Calculated properties

| Crystal | Space group | Case | Method | Remark | Result |
|---|---|---|---|---|---|
| AlGa₃P₂Sb₂ | R3m, No. 160 | - | GGA-PBEsol | - | DOS within ~0.2 eV of EF 0.040 states/eV per atom; Hill shear modulus 35.91 GPa; E_Hill 90.50 GPa; second-order elastic constant C11 112.5 GPa; second-order elastic constant C12 38.63 GPa; second-order elastic constant C13 32.64 GPa |
| Ga₂InSb₃ | Cmc2₁, No. 36 | - | GGA-PBEsol | without LO-TO splitting | top zone-centre optical mode 215 cm-1 |
| In₃Au₃Pd₂ | P31m, No. 157 | - | r2SCAN+SOC | - | DOS within ~0.4 eV of EF 0.235 states/eV per atom |
| Pd₃Ti₂ | Cmcm, No. 63 | (010)-oriented surface, 4.7 Å thick layer | optPBE-vdW | - | DOS within ~0.4 eV of EF 1.045 states/eV per atom |